We ran r2SCAN on HSE06 geometries on a Si_B center in h-BN (at the measured lattice, charge 0, spin 1/2, about C3v symmetry, nucleus: N with 3 B at 1.45 Å, 3.8 Å from the atom with the most spin, mean of 6 alike) and found that its C_Q(¹⁴N) is -0.09 MHz and its ∫(ρ↑ − ρ↓) dV over the atom's Voronoi cell is 0.002 electrons.